First-principles data

| compound | symmetry | case | method | result |
|---|---|---|---|---|
| RbSr₂O₆At | R3̄ | - | PET-MAD-S 1.6 (machine-learned potential) | lowest optical phonon at the zone centre (negative if imaginary) 84.57 cm⁻¹ |
| SrPdO3 | P6322 | - | GGA-PBEsol | lowest optical phonon at the zone centre (negative if imaginary) 45.73 cm⁻¹; mean electronic relative permittivity 5.164; long-wavelength refractive index (mean over directions) 2.272 |
| Al₂Ga₂SbAs₃ | Pmm2 | - | MACE-MPA-0+D3(BJ) (machine-learned potential) | lowest optical phonon at the zone centre (negative if imaginary) 57.58 cm⁻¹ |
| Ca₂Rh₃Ni | R3̄m | - | GGA-PBEsol | lowest optical phonon at the zone centre (negative if imaginary) 103.7 cm⁻¹ |
| CH₅NO₂ | Pc | P = 4 GPa | rVV10 | lowest optical phonon at the zone centre (negative if imaginary) 55.78 cm⁻¹ |
| Pb₃Se₄ | Pbam | - | r²SCAN | lowest optical phonon at the zone centre (negative if imaginary) 17.67 cm⁻¹ |
| IrN₂ | P2₁/c | -1.2% (010) biaxial strain | r²SCAN | lowest optical phonon at the zone centre (negative if imaginary) 180.3 cm⁻¹ |
| Mg2C | Fm-3m | +3% biaxial strain in the (001) plane, other dimensions held | BLYP | lowest optical phonon at the zone centre (negative if imaginary) 319.1 cm⁻¹ |